With DFT (r2SCAN), we obtain for tin-119 Mössbauer spectra of Y₂Sn (P6̄2m, #189) a site-averaged isomer shift δIS (CaSnO₃ or SnO₂ reference) of 1.75 mm/s. With DFT (r2SCAN), we obtain for the 119Sn Mössbauer spectrum of La4NiSn8 (Pmm2) a site-averaged isomer shift δIS (CaSnO₃ or SnO₂ reference) of 2.12 mm/s. With DFT (r2SCAN), we obtain for tin-119 Mössbauer spectra of MgSn₂O₃ (Pnma, #62) a site-averaged isomer shift δIS (CaSnO₃ or SnO₂ reference) of 2.61 mm/s. Calculations on tin-119 Mössbauer spectra of MgInSn₂Se₅ (Cmc2₁, #36) with r²SCAN+rVV10 yield a site-averaged isomer shift δIS (CaSnO₃ or SnO₂ reference) of 3.11 mm/s. With DFT (r2SCAN), we obtain for the 119Sn Mössbauer spectrum of AlSn4 (P2/c) a site-averaged isomer shift δIS (CaSnO₃ or SnO₂ reference) of 2.64 mm/s. With DFT (r2SCAN), we obtain for tin-119 Mössbauer spectra of La₂CuAg₃Sn₄ (P4̄m2, #115) a site-averaged isomer shift δIS (CaSnO₃ or SnO₂ reference) of 1.93 mm/s. Calculations on tin-119 Mössbauer spectra of Ta₃NbSn (C2/c, #15) with DFT (r2SCAN) yield a site-averaged isomer shift δIS (CaSnO₃ or SnO₂ reference) of 1.34 mm/s. With DFT (r2SCAN), we obtain for the 119Sn Mössbauer spectrum of CaIr4Sn6 (I-42m) a site-averaged isomer shift δIS (CaSnO₃ or SnO₂ reference) of 1.75 mm/s. With DFT (r2SCAN), we obtain for tin-119 Mössbauer spectra of Pt₃Sn₂ (Cmcm, #63) a site-averaged isomer shift δIS (CaSnO₃ or SnO₂ reference) of 1.58 mm/s. Calculations on tin-119 Mössbauer spectra of SrCa₂Sn₉ (P4/mmm, #123) with DFT (r2SCAN) yield a site-averaged isomer shift δIS (CaSnO₃ or SnO₂ reference) of 2.60 mm/s. With DFT (r2SCAN), we obtain for tin-119 Mössbauer spectra of Ca₂Pt₃AgSn₄ (P4̄m2, #115) a site-averaged isomer shift δIS (CaSnO₃ or SnO₂ reference) of 1.68 mm/s. Calculations on tin-119 Mössbauer spectra of Y₃IrSn₃ (C2/m, #12) with DFT (r2SCAN) yield a site-averaged isomer shift δIS (CaSnO₃ or SnO₂ reference) of 1.78 mm/s. With DFT (r2SCAN), we obtain for tin-119 Mössbauer spectra of Ba₂GaSn₂ (Amm2, #38) a site-averaged isomer shift δIS (CaSnO₃ or SnO₂ reference) of 2.19 mm/s. Calculations on tin-119 Mössbauer spectra of tin(II) metaphosphate (C2/c, #15) with DFT (r2SCAN) yield a site-averaged isomer shift δIS (CaSnO₃ or SnO₂ reference) of 4.32 mm/s. Calculations on tin-119 Mössbauer spectra of AgSn₂Se₃S (R3̄m, #166) with r²SCAN+rVV10 yield a site-averaged isomer shift δIS (CaSnO₃ or SnO₂ reference) of 2.12 mm/s. Calculations on tin-119 Mössbauer spectra of CuScSn₂S₅ (Cmc2₁, #36) with DFT (r2SCAN) yield a site-averaged isomer shift δIS (CaSnO₃ or SnO₂ reference) of 2.53 mm/s.